Computed values

With DFT (PBEsol), we obtain for the band of the O-H stretch of OH bonded to Al (one mode per cell) at the reacting site after the step Al-O-H* + HfCl4 → Al-O-HfCl3* + HCl (earlier: AlMe3 monomer binds at O-H and loses Me as CH4, then H2O replaces the grafted group's Me with OH, releasing CH4 (twice)) on (101) surface of α-cristobalite SiO<sub>2</sub> with 4.9 Q³ silanols/nm² (lateral cell size 1.6 nm²) (remark: not checked against measurements; the product may have lower forms) an infrared intensity (per cell, field normal to the surface) of 32 km/mol.

With DFT (PBEsol), we obtain for the band of the symmetric Hf-Cl stretch of Cl bonded to Hf (mixed with the motion of the slab's own bonds; one mode per cell) at the reacting site after the step O-H* + O-HfCl3* → (O)2HfCl2* + HCl (earlier: HfCl4 binds at O-H and loses Cl as HCl) on Si(100)-2×1 saturated with one OH and one H per dimer (OH groups aligned on one side of the row) (lateral cell size 1.2 nm²) (remark: not checked against measurements; the product may have lower forms; less sure, as it couples to atoms that were held) an infrared intensity (per cell, field normal to the surface) of 17 km/mol.

Calculations on the band of the Hf-N stretch of NH2 bonded to Hf (mixed with the rock of NH2 bonded to Hf and Si; one mode per cell) at the reacting site after the step N-HfCl3* + NH3 → N-HfCl2(NH2)* + HCl (earlier: HfCl4 binds at N-H and loses Cl as HCl) on β-Si3N4(0001) with 6.0 NH2 and 6.0 NH per nm² (1.5 nm² cell) with DFT (PBEsol) (remark: not checked against measurements; the product may have lower forms; less sure, as it couples to atoms that were held) yield an infrared intensity (per cell, field normal to the surface) of 2.1 km/mol.

With rev-vdW-DF2, we obtain for the band of the antisymmetric Mo-O stretch of O bonded to C and three Mo (mixed with the skeletal bend at Mo bonded to 10 Mo and O; one mode per cell) at the reacting site before the step OMe* + H* → MeOH (earlier: MeOH dissociates at a bond to H) on bare Mo(110) surface (lateral cell size 1.1 nm²) (remark: not checked against measurements) an infrared intensity (per cell, field normal to the surface) of 0.0 km/mol.

Calculations on the band of the wag of NH2 bonded to two Rh (2 modes per cell) at the reacting site after the step N2H4 → NH2* + NH2* (N2H4 dissociates at its N-N bond) on bare Rh(111) surface (lateral cell size 1.0 nm²) with r²SCAN+rVV10 (remark: not checked against measurements; the product may have lower forms) yield an infrared intensity (per cell, field normal to the surface) of 0.0 km/mol.

With DFT (PBEsol), we obtain for the band of the C-H stretch of CH2 bonded to Al and C (the higher in wavenumber of 2 such; one mode per cell) at the reacting site after the step O-H* + AlEt3 → O-AlEt2* + C2H6 on hydroxylated m-HfO<sub>2</sub>(-111) with 2.3 terminal and 2.3 bridging OH groups per nm² (lateral cell size 1.3 nm²) (remark: not checked against measurements; the product may have lower forms; rough, from few k-points) an infrared intensity (per cell, summed over both in-plane directions) of 14 km/mol.

With rev-vdW-DF2, we obtain for the band of the scissor of SiH2 bonded to two O (one mode per cell) at the reacting site after the step O-H* + O-SiH2(NHtBu)* → (O)2SiH2* + tBuNH2 (earlier: SiH2(NHtBu)2 binds at O-H and loses NHtBu as tBuNH2) on amorphous InGaZnO<sub>4</sub> surface carrying 6.9 × 10¹⁴ OH/cm² (lateral cell size 1.2 nm²) (remark: not checked against measurements; one small patch, and a learned potential made the glass; the product may have lower forms) an infrared intensity (per cell, field normal to the surface) of 44 km/mol.

With DFT (PBEsol), we obtain for the band of the Al-O stretch of OH bonded to two Al (5 modes per cell) at the reacting site before the step O-H* + O-HfCl3* → (O)2HfCl2* + HCl (earlier: HfCl4 binds at O-H and loses Cl as HCl) on hydroxyl-terminated α-Al<sub>2</sub>O<sub>3</sub>(0001) (15.3 μ-OH/nm²) (lateral cell size 1.4 nm²) (remark: not checked against measurements; less sure, as it couples to atoms that were held; rough, from few k-points) an infrared intensity (per cell, summed over both in-plane directions) of 930 km/mol.

Calculations on the band of the symmetric C-H stretch of CH3 bonded to Si (one mode per cell) at the reacting site before the step Cl* + SiMe3* → SiMe3Cl (earlier: SiMe3Cl dissociates at its bond to Cl) on bare Ru(0001) surface (lateral cell size 1.0 nm²) with r²SCAN+rVV10 (remark: not checked against measurements) yield an infrared intensity (per cell, field normal to the surface) of 9.8 km/mol.

With r²SCAN+rVV10, we obtain for the band of the C-C stretch of CH bonded to two C and Ir (mixed with the bend of CH bonded to two C and Ir; the higher in wavenumber of 2 such; one mode per cell) at the reacting site after the step RuCp2 → Ru(C5H5)* + C5H5* on O/Ir(111) at θ = 1/4 ML, fcc hollow sites, (2×2) (lateral cell size 1.0 nm²) (remark: not checked against measurements; the product may have lower forms) an infrared intensity (per cell, field normal to the surface) of 0.0 km/mol.